r2SCAN+U gives SnPuK2Br8 (space group P2/m, no. 10) a K 3p orbital occupancy per atom of 6.0, a K 3p-band center vs. VBM (occupied states) of -13.12 eV, a Pu 6d orbital occupancy per atom of 1.8, a Pu 5f orbital occupancy per atom of 5.3, a Pu 5f-band center vs. VBM (occupied states) of -1.14 eV and a Sn 5s orbital occupancy per atom of 1.6.

r2SCAN+rVV10 predicts that Ba5SiBi2 (space group Pnma, no. 62) has a Ba 5p orbital occupancy per atom of 6.0, a Ba 5p-band center vs. VBM (occupied states) of -13.68 eV, a Si 3p orbital occupancy per atom of 4.3, a Si 3p-band center vs. VBM (occupied states) of -0.51 eV, a Bi 6s orbital occupancy per atom of 1.8 and a Bi 6s-band center vs. VBM (occupied states) of -9.57 eV.

r2SCAN meta-GGA gives W2VNb (space group Immm, no. 71) a Nb 4d orbital occupancy per atom of 4.3, a centre of gravity of the occupied Nb 4d states with respect to the Fermi energy of -2.07 eV, a V 3d orbital occupancy per atom of 3.9, a centre of gravity of the occupied V 3d states with respect to the Fermi energy of -1.38 eV, a W 5d orbital occupancy per atom of 5.0 and a centre of gravity of the occupied W 5d states with respect to the Fermi energy of -2.31 eV.

r2SCAN meta-GGA gives AuPdZrSc (space group F-43m, no. 216) a Sc 3d orbital occupancy per atom of 1.7, a centre of gravity of the occupied Sc 3d states with respect to the Fermi energy of -2.45 eV, a Zr 4d orbital occupancy per atom of 3.1, a centre of gravity of the occupied Zr 4d states with respect to the Fermi energy of -2.43 eV, a Pd 4d orbital occupancy per atom of 9.2 and a centre of gravity of the occupied Pd 4d states with respect to the Fermi energy of -3.55 eV.

r2SCAN meta-GGA predicts that BaCuSF (barium copper sulfide fluoride) (space group P4/nmm, no. 129) has a F 2p orbital occupancy per atom of 5.6 and a F 2p-band center vs. VBM (occupied states) of -5.51 eV.

r2SCAN meta-GGA predicts that Y3Ag4AsS8 (space group R-3m) has an Ag 4d orbital occupancy per atom of 9.9, an Ag 4d-band center vs. VBM (occupied states) of -2.97 eV, an Y 4d orbital occupancy per atom of 1.8, an As 4s orbital occupancy per atom of 1.9, an As 4s-band center vs. VBM (occupied states) of -10.18 eV and an As 4p orbital occupancy per atom of 2.5.

r2SCAN+rVV10 predicts that C12H13NO4S (space group P-1, no. 2) has a C 2p orbital occupancy per atom of 2.8, a C 2p-band center vs. VBM (occupied states) of -4.91 eV, a H 1s orbital occupancy per atom of 0.7, a H 1s-band center vs. VBM (occupied states) of -5.59 eV, an O 2p orbital occupancy per atom of 4.6 and an O 2p-band center vs. VBM (occupied states) of -3.85 eV.

r2SCAN meta-GGA gives AuTiSc2N (space group P4/mmm, no. 123) a N 2p orbital occupancy per atom of 4.2 and a centre of gravity of the occupied N 2p states with respect to the Fermi energy of -4.55 eV.

r2SCAN+rVV10 gives Bi5YLa3 (space group P6_3/mcm, no. 193) a La 5d orbital occupancy per atom of 2.0, a La 4f orbital occupancy per atom of 0.2, a centre of gravity of the occupied La 4f states with respect to the Fermi energy of -1.11 eV, an Y 4d orbital occupancy per atom of 2.1, a Bi 6s orbital occupancy per atom of 1.7 and a centre of gravity of the occupied Bi 6s states with respect to the Fermi energy of -10.51 eV.

r2SCAN meta-GGA gives AgRh2Y4 (space group R-3m, no. 166) an Y 4d orbital occupancy per atom of 2.0, a centre of gravity of the occupied Y 4d states with respect to the Fermi energy of -2.01 eV, a Rh 4d orbital occupancy per atom of 8.4, a centre of gravity of the occupied Rh 4d states with respect to the Fermi energy of -2.54 eV, an Ag 4d orbital occupancy per atom of 9.7 and a centre of gravity of the occupied Ag 4d states with respect to the Fermi energy of -5.61 eV.

r2SCAN meta-GGA predicts that AlZrFe2 (space group Fm-3m, no. 225) has a Fe 3d orbital occupancy per atom of 6.8, a centre of gravity of the occupied Fe 3d states with respect to the Fermi energy of -2.14 eV, a Zr 4d orbital occupancy per atom of 3.4, a centre of gravity of the occupied Zr 4d states with respect to the Fermi energy of -2.21 eV, an Al 3p orbital occupancy per atom of 2.6 and a centre of gravity of the occupied Al 3p states with respect to the Fermi energy of -2.86 eV.

r2SCAN meta-GGA predicts that Ti8C4ON3 (space group R-3m, no. 166) has a Ti 3d orbital occupancy per atom of 2.6, a centre of gravity of the occupied Ti 3d states with respect to the Fermi energy of -3.82 eV, a C 2p orbital occupancy per atom of 3.4, a centre of gravity of the occupied C 2p states with respect to the Fermi energy of -3.81 eV, an O 2p orbital occupancy per atom of 5.0 and a centre of gravity of the occupied O 2p states with respect to the Fermi energy of -6.74 eV.

r2SCAN meta-GGA gives BaSbO4B (space group Pnma, no. 62) a B 2p orbital occupancy per atom of 1.0, a B 2p-band center vs. VBM (occupied states) of -4.74 eV, an O 2p orbital occupancy per atom of 5.0 and an O 2p-band center vs. VBM (occupied states) of -2.78 eV.

r2SCAN+U predicts that K3FeP2O8 (space group P-3m1, no. 164) has a K 3p orbital occupancy per atom of 6.0, a K 3p-band center vs. VBM (occupied states) of -11.58 eV, a Fe 3d orbital occupancy per atom of 5.6, a Fe 3d-band center vs. VBM (occupied states) of -6.26 eV, a P 3p orbital occupancy per atom of 1.1 and a P 3p-band center vs. VBM (occupied states) of -4.90 eV.

r2SCAN+rVV10 gives Sr5P3F (space group P6_3/mcm, no. 193) a P 3p orbital occupancy per atom of 4.9, a P 3p-band center vs. VBM (occupied states) of -1.83 eV, a F 2p orbital occupancy per atom of 5.8 and a F 2p-band center vs. VBM (occupied states) of -6.84 eV.

r2SCAN meta-GGA gives GaNi8 (space group I4/mmm, no. 139) a Ni 3d orbital occupancy per atom of 8.8, a centre of gravity of the occupied Ni 3d states with respect to the Fermi energy of -2.15 eV, a Ga 4s orbital occupancy per atom of 1.3, a centre of gravity of the occupied Ga 4s states with respect to the Fermi energy of -7.90 eV, a Ga 4p orbital occupancy per atom of 2.7 and a centre of gravity of the occupied Ga 4p states with respect to the Fermi energy of -4.44 eV.